Calculations on CsNdS₂ [P6₃/mmc] with r2SCAN+rVV10 yield a single-crystal elastic constant C11 of 78.1 GPa, a single-crystal elastic constant C12 of 27.9 GPa, a single-crystal elastic constant C13 of 25.7 GPa, a single-crystal elastic constant C33 of 80.5 GPa and a single-crystal elastic constant C44 of 24.2 GPa.
Calculations on Y6As5 [C2/m] with r2SCAN+rVV10 yield a single-crystal elastic constant C44 of 60.7 GPa, a single-crystal elastic constant C55 of 61.8 GPa, a single-crystal elastic constant C66 of 48.5 GPa, a single-crystal elastic constant C15 of -17.1 GPa, a single-crystal elastic constant C25 of 16.3 GPa and a single-crystal elastic constant C35 of 0.0 GPa.
With r²SCAN, we obtain for Pd₂HfSi [Cmcm] a single-crystal elastic constant C11 of 248 GPa, a single-crystal elastic constant C12 of 155 GPa, a single-crystal elastic constant C13 of 161 GPa, a single-crystal elastic constant C22 of 288 GPa, a single-crystal elastic constant C23 of 97.9 GPa and a single-crystal elastic constant C33 of 318 GPa.
With r2SCAN+rVV10, we obtain for C₃₀H₃₂N₂O₂S₂Si₂ [P1̄] a single-crystal elastic constant C11 of 17.6 GPa, a single-crystal elastic constant C12 of 9.2 GPa, a single-crystal elastic constant C13 of 11.3 GPa, a single-crystal elastic constant C22 of 21.6 GPa, a single-crystal elastic constant C23 of 6.6 GPa and a single-crystal elastic constant C33 of 13.4 GPa.